formula  symmetry  method  calculated Eg [eV]
intermetallic Y4Rh3  R-3m  DFT-PBEsol  0.00